DFT results

When a surface Zn atom (bonded to 3 O, and to Br of the adsorbate; 1.4 Å below the adsorbate-free surface's top heavy atom; one of 2 alike) beside reacted HBr (split into Br (on Zn) and H (on O)) on (0001) face of wurtzite-structure ZnO after hydroxylation, carrying 5.6 OH bridges per nm² (coverage 0.92 × 10¹⁴ cm⁻²) is calculated with r2SCAN on r2SCAN+rVV10 geometries (remark: the slab has an unscreened polarization field; other products may be lower), the Bader charge of Zn (ground state) is 1.22 e, the Bader charge of Zn (with the core hole, counting its charge) is 1.77 e and the range of the initial-state Zn 2p3/2 shifts over the like atoms (highest less lowest) is 0.17 eV.
We ran r2SCAN on an interstitial Zn solute atom in hydrogen-containing amorphous silicon nitride (SiN:H, 20% H) (for q = +1, averaged over cells with only the lowest-energy site of each counted) (remark: the glass is a bond-switching model; the guest binds to a flaw of the glass in some cells) and found that its Bader charge of Zn is 0.79 e and its net spin moment is 1 μB.